Calculated properties

We ran r2SCAN meta-GGA on an O atom (bonded to 3 In; to 4 In without the defect; 3.38 Å from the defect) at an O vacancy (charge +2; the missing O was bonded to 2 In and 1 Zn; nearest metals Zn at 1.7 Å, In at 2.5 Å, In at 2.6 Å, In at 3.4 Å and In at 3.5 Å) in amorphous InGaZnO_x (In/Ga/Zn molar ratio 10/1/1) (remark: such values missed their lab check; a learned potential made the glass) and found that its ¹⁷O quadrupolar coupling constant C_Q is 5.26 MHz and its quadrupolar asymmetry is 0.34.

When an O atom (bonded to 2 In and 1 Ga; 2.86 Å from the defect) at an O vacancy (charge 0; the missing O was bonded to 3 In; nearest metals In at 1.8 Å, In at 2.0 Å, In at 2.5 Å, Zn at 3.4 Å and Ga at 3.5 Å) in amorphous In-Ga-Zn oxide (In:Ga:Zn = 2:3:1) is calculated with r2SCAN meta-GGA (remark: such values missed their lab check; a learned potential made the glass), the ¹⁷O quadrupolar coupling constant C_Q is 6.25 MHz and the quadrupolar asymmetry is 0.28.

We ran r2SCAN meta-GGA on an O atom (bonded to 2 In and 1 Ga; 3.13 Å from the defect) at interstitial H (charge -1; as a hydroxyl; nearest metals In at 2.6 Å, In at 2.6 Å, In at 2.6 Å, Ga at 2.8 Å and In at 2.9 Å) in a-InGaO (In:Ga = 2:1) (remark: such values missed their lab check; a learned potential made the glass; it may ionize in a larger cell; metals trap two of the electrons, and in HSE06 such forms are almost never as stable as charge +1) and found that its ¹⁷O quadrupolar coupling constant C_Q is 4.69 MHz and its quadrupolar asymmetry is 0.61.

When an O atom (bonded to 3 Zn; 3.69 Å from the defect) at an O vacancy (charge 0; the missing O was bonded to 2 Ga and 1 Zn; nearest metals Zn at 1.5 Å, Ga at 1.9 Å, Ga at 2.4 Å, Ga at 2.9 Å and Zn at 3.2 Å) in amorphous Ga-Zn oxide (Ga:Zn = 1:2) is calculated with r2SCAN meta-GGA (remark: such values missed their lab check; a learned potential made the glass; includes a lasting rearrangement of the glass), the ¹⁷O quadrupolar coupling constant C_Q is 4.94 MHz and the quadrupolar asymmetry is 0.17.

We ran r2SCAN meta-GGA on an O atom (bonded to 3 Zn at 1.88 to 1.94 Å) in amorphous Ga-Zn oxide (Ga:Zn = 1:1) (defect-free, quenched sample 8) (remark: such values missed their lab check; a learned potential made the glass) and found that its ¹⁷O quadrupolar coupling constant C_Q is 5.70 MHz and its quadrupolar asymmetry is 0.31.

We ran HSE06 on r²SCAN geometries on an O atom (bonded to 2 Ga and 1 Zn; 3.63 Å from the defect) at interstitial H (charge -1; as a hydroxyl; nearest metals In at 2.3 Å, Zn at 2.3 Å, Zn at 2.6 Å, In at 2.7 Å and In at 2.8 Å) in amorphous InGaZnO_x (In/Ga/Zn molar ratio 3/1/1) (remark: such values missed their lab check; a learned potential made the glass; it may ionize in a larger cell; metals trap two of the electrons, and in HSE06 such forms are almost never as stable as charge +1) and found that its ¹⁷O quadrupolar coupling constant C_Q is 4.23 MHz.

When an O atom (bonded to 1 In and 2 Ga; 3.49 Å from the defect) at an O vacancy with one H 2.4 Å away (charge -1; as H on metal; the missing O was bonded to 2 In, 1 Ga and 1 Zn; the metals nearest to the vacant site are In at 1.7 Å, Ga at 1.9 Å, Zn at 2.3 Å, In at 2.6 Å and Zn at 3.4 Å) in amorphous In-Ga-Zn oxide (In:Ga:Zn = 1:3:6) is calculated with LAK on r²SCAN geometries (remark: such values missed their lab check; a learned potential made the glass; it may ionize in a larger cell; metals trap two of the electrons, and in HSE06 such forms are almost never as stable as charge +1), the ¹⁷O quadrupolar coupling constant C_Q is 4.13 MHz.

When an O atom (bonded to 3 Ga; 3.02 Å from the defect) at interstitial H (charge -1; as a hydroxyl; nearest metals Ga at 2.4 Å, Ga at 2.5 Å, Ga at 2.6 Å, Ga at 3.1 Å and Ga at 3.2 Å) in amorphous Ga-Zn oxide (Ga:Zn = 5:1) is calculated with r2SCAN meta-GGA (remark: such values missed their lab check; a learned potential made the glass; metals trap two of the electrons; includes a lasting rearrangement of the glass), the ¹⁷O quadrupolar coupling constant C_Q is 5.80 MHz and the quadrupolar asymmetry is 0.20.

We ran LAK on r²SCAN geometries on an O atom (bonded to 3 Ga; 3.49 Å from the defect) at an O vacancy (charge +2; the missing O was bonded to 2 Ga; nearest metals Ga at 1.9 Å, Ga at 2.7 Å, Ga at 2.8 Å, In at 2.8 Å and Ga at 3.1 Å) in a-InGaO (In:Ga = 1:2) (remark: such values missed their lab check; a learned potential made the glass) and found that its ¹⁷O quadrupolar coupling constant C_Q is 3.64 MHz.

When an O atom (bonded to 4 In at 2.07 to 2.22 Å) in a-InZnO (In:Zn = 5:1) (defect-free, quenched sample 7) is calculated with r2SCAN meta-GGA (remark: such values missed their lab check; a learned potential made the glass; the sign means little, as η is near 1), the ¹⁷O quadrupolar coupling constant C_Q is 2.46 MHz and the quadrupolar asymmetry is 0.98.

We ran HSE06 on r²SCAN geometries on an O atom (bonded to 4 Zn; 3.40 Å from the defect) at an O vacancy holding one H (charge -1; as H on metal; the missing O was bonded to 2 In and 2 Zn; nearest metals In at 2.2 Å, In at 2.3 Å, Zn at 2.4 Å, Ga at 2.9 Å and Zn at 3.0 Å) in amorphous InGaZnO_x (In/Ga/Zn molar ratio 2/1/3) (remark: such values missed their lab check; a learned potential made the glass; it may ionize in a larger cell; metals trap two of the electrons, and in HSE06 such forms are almost never as stable as charge +1) and found that its ¹⁷O quadrupolar coupling constant C_Q is 2.49 MHz.

We ran LAK on r²SCAN geometries on an O atom (bonded to 3 In; 2.44 Å from the defect) at interstitial H (charge +1; as a hydroxyl; nearest metals Ga at 2.4 Å, In at 2.6 Å, In at 2.7 Å, In at 3.4 Å and In at 3.6 Å) in amorphous In-Ga oxide (In:Ga = 3:1) (remark: such values missed their lab check; a learned potential made the glass) and found that its ¹⁷O quadrupolar coupling constant C_Q is 4.10 MHz.

When an O atom (bonded to 3 Ga; 2.65 Å from the defect) at interstitial H (charge +1; as a hydroxyl; nearest metals Ga at 2.4 Å, Ga at 2.5 Å, In at 2.5 Å, Ga at 2.7 Å and Ga at 3.3 Å) in amorphous In-Ga oxide (In:Ga = 1:5) is calculated with HSE06 on r²SCAN geometries (remark: such values missed their lab check; a learned potential made the glass), the ¹⁷O quadrupolar coupling constant C_Q is 7.59 MHz.

When an O atom (bonded to 2 In and 2 Ga; 2.54 Å from the defect) at an O vacancy (charge 0; the missing O was bonded to 3 In and 1 Ga; nearest metals In at 1.9 Å, In at 2.1 Å, In at 2.4 Å, Ga at 2.4 Å and Ga at 3.7 Å) in amorphous InGaZnO_x (In/Ga/Zn molar ratio 3/2/1) is calculated with LAK on r²SCAN geometries (remark: such values missed their lab check; a learned potential made the glass; it may ionize in a larger cell), the ¹⁷O quadrupolar coupling constant C_Q is -3.25 MHz.

We ran HSE06 on r²SCAN geometries on an O atom (bonded to 3 In; to 4 In without the defect; 2.52 Å from the defect) at an O vacancy holding two H (charge 0; as two H on metals; the missing O was bonded to 3 In and 1 Ga; nearest metals Ga at 1.9 Å, In at 2.3 Å, In at 2.4 Å, In at 2.8 Å and Zn at 3.3 Å) in InGaZnO₄ (amorphous, low density, 5.53 g/cm³) (remark: such values missed their lab check; a learned potential made the glass; includes a lasting rearrangement of the glass) and found that its ¹⁷O quadrupolar coupling constant C_Q is -4.37 MHz.

We ran r2SCAN meta-GGA on an O atom (bonded to 1 In, 1 Ga and 2 Zn; 3.27 Å from the defect) at interstitial H (charge +1; as a hydroxyl; nearest metals Zn at 2.4 Å, Zn at 2.4 Å, Zn at 2.5 Å, In at 2.7 Å and Zn at 2.8 Å) in amorphous InGaZnO_x (In/Ga/Zn molar ratio 1/1/2) (remark: such values missed their lab check; a learned potential made the glass; includes a lasting rearrangement of the glass) and found that its ¹⁷O quadrupolar coupling constant C_Q is 3.42 MHz and its quadrupolar asymmetry is 0.37.

When an O atom (bonded to 1 Ga and 2 Zn; 3.19 Å from the defect) at an O vacancy (charge 0; the missing O was bonded to 3 Ga; nearest metals Ga at 1.3 Å, Ga at 1.8 Å, Ga at 2.9 Å, Zn at 3.4 Å and Ga at 3.5 Å) in a-GaZnO (Ga:Zn = 2:1) is calculated with LAK on r²SCAN geometries (remark: such values missed their lab check; a learned potential made the glass; includes a lasting rearrangement of the glass), the ¹⁷O quadrupolar coupling constant C_Q is 3.57 MHz.

When an O atom (bonded to 1 In and 2 Ga; 3.92 Å from the defect) at interstitial H (charge +1; as a hydroxyl; nearest metals Ga at 2.4 Å, Ga at 2.5 Å, In at 2.6 Å, Ga at 2.7 Å and In at 3.0 Å) in amorphous InGaZnO_x (In/Ga/Zn molar ratio 1/2/1) is calculated with HSE06 on r²SCAN geometries (remark: such values missed their lab check; a learned potential made the glass), the ¹⁷O quadrupolar coupling constant C_Q is 6.34 MHz.

When an O atom (bonded to 4 In; to 3 In without the defect; 3.18 Å from the defect) at an O vacancy (charge 0; the missing O was bonded to 1 In and 2 Ga; nearest metals Ga at 1.5 Å, Ga at 1.7 Å, In at 2.3 Å, In at 3.5 Å and In at 3.6 Å) in a-InGaO (In:Ga = 1:1) is calculated with HSE06 on r²SCAN geometries (remark: such values missed their lab check; a learned potential made the glass), the ¹⁷O quadrupolar coupling constant C_Q is 4.36 MHz.

We ran LAK on r²SCAN geometries on an O atom (bonded to 2 In and 2 Zn; 3.67 Å from the defect) at an O vacancy holding one H (charge +1; as H on metal; the missing O was bonded to 3 In and 1 Zn; nearest metals In at 2.3 Å, In at 2.4 Å, In at 2.4 Å, Zn at 2.7 Å and In at 2.9 Å) in a-InZnO (In:Zn = 2:1) (remark: such values missed their lab check; a learned potential made the glass; the structure isn't a minimum in HSE06; includes a lasting rearrangement of the glass) and found that its ¹⁷O quadrupolar coupling constant C_Q is 2.37 MHz.

When an O atom (neighbours Ga at 1.91 Å (which has 4 O), Zn at 2.06 Å (3 O), Ga at 2.08 Å (5 O), In at 2.16 Å (5 O); 2.48 Å from the defect) at interstitial H (charge -1; as H on metal; nearest metals Zn at 1.6 Å, Ga at 1.8 Å, Ga at 2.4 Å, Ga at 2.8 Å and Ga at 2.9 Å) in amorphous In-Ga-Zn oxide (In:Ga:Zn = 1:4:1) is calculated with r2SCAN meta-GGA (remark: such values missed their lab check; a learned potential made the glass; usually not the lowest form at this charge; includes a lasting rearrangement of the glass), the ¹⁷O quadrupolar coupling constant C_Q is -1.78 MHz and the quadrupolar asymmetry is 0.24.

We ran HSE06 on r²SCAN geometries on an O atom (neighbours In at 2.06 Å (which has 4 O), In at 2.10 Å (5 O), In at 2.21 Å (6 O); 2.65 Å from the defect) at an O vacancy (charge +2; the missing O was bonded to 3 In; nearest metals In at 2.1 Å, In at 2.2 Å, In at 2.5 Å, In at 3.4 Å and In at 3.8 Å) in amorphous In₂O₃ (remark: such values missed their lab check; a learned potential made the glass) and found that its ¹⁷O quadrupolar coupling constant C_Q is 6.22 MHz and its quadrupolar asymmetry is 0.30.

We ran LAK on r²SCAN geometries on an O atom (bonded to 1 Ga and 2 Zn; 2.78 Å from the defect) at an O vacancy holding two H (charge 0; as two H on metals; the missing O was bonded to 4 Zn; nearest metals Zn at 2.0 Å, Zn at 2.1 Å, Zn at 2.4 Å, Zn at 2.8 Å and Zn at 2.9 Å) in a-GaZnO (Ga:Zn = 1:5) (remark: such values missed their lab check; a learned potential made the glass; includes a lasting rearrangement of the glass; the sign means little, as η is near 1) and found that its ¹⁷O quadrupolar coupling constant C_Q is -4.72 MHz.

We ran r2SCAN meta-GGA on an O atom (bonded to 2 In and 1 Zn; 3.10 Å from the defect) at an O vacancy with one H 2.5 Å away (charge -1; as H on metal; the missing O was bonded to 3 In; the metals nearest to the vacant site are In at 1.9 Å, In at 2.2 Å, In at 2.4 Å, In at 2.5 Å and Ga at 3.6 Å) in amorphous InGaZnO_x (In/Ga/Zn molar ratio 5/1/6) (remark: such values missed their lab check; a learned potential made the glass; it may ionize in a larger cell; metals trap two of the electrons, and in HSE06 such forms are almost never as stable as charge +1; includes a lasting rearrangement of the glass) and found that its ¹⁷O quadrupolar coupling constant C_Q is 4.93 MHz and its quadrupolar asymmetry is 0.71.

We ran r2SCAN meta-GGA on an O atom (bonded to 4 Zn; 3.63 Å from the defect) at an O vacancy (charge +2; the missing O was bonded to 4 Zn; nearest metals Zn at 2.0 Å, Zn at 2.1 Å, Zn at 2.3 Å, Zn at 2.5 Å and Zn at 3.3 Å) in a-InZnO (In:Zn = 1:5) (remark: such values missed their lab check; a learned potential made the glass; includes a lasting rearrangement of the glass) and found that its ¹⁷O quadrupolar coupling constant C_Q is -2.65 MHz and its quadrupolar asymmetry is 0.59.

We ran HSE06 on r²SCAN geometries on an O atom (bonded to 1 In and 3 Zn; 3.28 Å from the defect) at an O vacancy (charge +2; the missing O was bonded to 2 In and 2 Zn; nearest metals In at 2.1 Å, Zn at 2.2 Å, In at 2.6 Å, Zn at 2.8 Å and In at 3.4 Å) in amorphous InGaZnO_x (In/Ga/Zn molar ratio 5/1/3) (remark: such values missed their lab check; a learned potential made the glass) and found that its ¹⁷O quadrupolar coupling constant C_Q is 2.45 MHz.

We ran r2SCAN meta-GGA on an O atom (bonded to 3 In and 1 Ga at 1.88 to 2.32 Å) in amorphous InGaZnO_x (In/Ga/Zn molar ratio 4/1/1) (defect-free, quenched sample 7) (remark: such values missed their lab check; a learned potential made the glass) and found that its ¹⁷O quadrupolar coupling constant C_Q is -3.22 MHz and its quadrupolar asymmetry is 0.42.